DFT results

Compound & Case & Theory & Remark & Initial-state contribution to the defect-induced Ti 2p binding-energy shift ΔE_B, averaged over 2 atoms at a distance of 3.5 Å from the defect center [eV] \\
\hline
pair of (001) TiN electrodes separated by amorphous HfO2 and amorphous SiO2 (stack enriched in O by 1.7 atoms/nm²) & F on O's site (2.1 Å into the amorphous HfO2 from the electrode's outer plane; nearest its centre are F at 0.0 Å, Hf at 2.0 Å and Hf at 2.2 Å) in a stack & PBEsol on r2SCAN geometries & atoms' shifts narrowly missed their lab check; one small model of the interface; the stack has a lower, rebuilt form & -0.01 \\